PBEsol run on hexagonal Cd3B2Ge3C2 (space group #187) finished: density of states N(E) averaged over approximately EF ± 0.2 eV = 0.326 states/eV per atom
r2SCAN run on orthorhombic TiNbGe2 (titanium niobium germanide) (space group #65), -1.5% biaxial (001) strain at constant perpendicular cell length finished: density of states N(E) averaged over approximately EF ± 0.2 eV = 0.462 states/eV per atom, ⟨vF⟩ = 4.498 10⁵ m/s, ΔE vs. the undeformed cell = 7.304 meV atom⁻¹, average in-plane normal stress (+ tensile, − compressive) = -4.707 GPa
PBE run on rhombohedral Ti4VCN4 (space group #160), [0001] axis strained uniaxially by -0.5% finished: density of states N(E) averaged over approximately EF ± 0.2 eV = 0.464 states/eV per atom, ΔE vs. the undeformed cell = 0.354 meV atom⁻¹, uniaxial stress σ (positive in tension) = -2.116 GPa
LDA run on monoclinic IrCu2Al6 intermetallic (space group #10), at p = 12 GPa finished: density of states N(E) averaged over approximately EF ± 0.2 eV = 0.305 states/eV per atom
PBE+D3(BJ) run on AuGaSeTe (space group P3m1) finished: density of states N(E) averaged over approximately EF ± 0.2 eV = 0.370 states/eV per atom
r2SCAN run on NbAl2 (space group P6/mmm) finished: density of states N(E) averaged over approximately EF ± 0.2 eV = 0.584 states/eV per atom, ⟨vF⟩ = 4.248 10⁵ m/s
PBEsol run on epsilon-zirconium(II) hydride (space group #139), at p = 4 GPa finished: density of states N(E) averaged over approximately EF ± 0.2 eV = 0.178 states/eV per atom, intraband plasma frequency ωp (isotropic average) = 3.845 eV, basal-plane Drude plasma energy ħω_p = 3.797 eV, c-axis Drude plasma frequency = 3.939 eV, orientation-averaged ρλ product = 19.48 10⁻¹⁶ Ω m², in-plane ρ0 × λ (⊥ c) = 19.98 10⁻¹⁶ Ω m²
LDA run on trigonal NbMoSe3Te (space group #156) finished: density of states N(E) averaged over approximately EF ± 0.2 eV = 0.697 states/eV per atom